crystal, case, functional, remark, result
α-cristobalite SiO2(101) with 4.9 single silanols per nm², "gain peak (mostly the O-H stretch of OH bonded to Si) in the infrared difference spectrum (after less before, reacting groups only, field normal to the surface, 20 cm-1 line width) of the step O-HfCl3* + H → O-HfCl2* + HCl (earlier: HfCl4 binds at O-H and loses Cl as HCl), 1.6 nm² cell", r2SCAN+rVV10, such values missed their lab check in r2SCAN+rVV10; the product may have lower forms, harm. freq. 3821 cm-1
bare monoclinic-phase HfO2(-111), "reaction AlMe2* → AlMe* + Me* (further dissociation; following AlMe3 → AlMe2* + Me*; the grafted Al is bonded to two O of the surface), simulation box cross-sectional area: 1.31 nm2", HSE06-D3(BJ)//r2SCAN+rVV10, not checked against measurements, activation energy E_a 0.91 eV; reverse activation energy 0.02 eV